DFT results

According to r2SCAN (VASP), interstitial hydrogen at a (0001) stacking fault, (4,1) in Zhdanov notation, in hexagonal SiC [P6_3mc, hexagonal] (4H polytype, Zhdanov numbers counted towards the Si face, charge +1, relative to its lowest site in the bulk on the polar fault's lower-energy side) (remark: not checked against measurements; uncertain by about 0.005 eV from the potential step across the fault) has a relative defect energy ΔE at a site neighbouring 1 C, 0.8 Å from the fault mid-plane on the cation-face side of 0.116 eV, a site energy at 1.0 Å from the fault center toward the anion face, next to 1 C of 0.078 eV, a relative defect energy ΔE at a site neighbouring 1 C, 1.6 Å from the fault mid-plane on the cation-face side of 0.141 eV, a site energy at 1.7 Å from the fault center toward the anion face, next to 1 C of 0.059 eV, a site energy at 3.5 Å from the fault center toward the anion face, next to 1 C of 0.003 eV and a site energy at 4.2 Å from the fault center toward the anion face, next to 1 C of 0.031 eV. According to r2SCAN (VASP), N on Ge's site at the I3 (T2) stacking fault on (0001) in Ge [P63/mmc] (charge +1, relative to its site in the bulk) (remark: not checked against measurements; the charge may not stay on the guest) has a site energy at 1.2 Å from the fault center (hexagonal stacking) of -0.002 eV, a site energy at 2.1 Å from the fault center (cubic stacking) of -0.002 eV, a site energy at 4.5 Å from the fault center (cubic stacking) of -0.006 eV, a site energy at 5.3 Å from the fault center (hexagonal stacking) of 0.018 eV and a site energy at 11.1 Å from the fault center (hexagonal stacking) of 0.002 eV.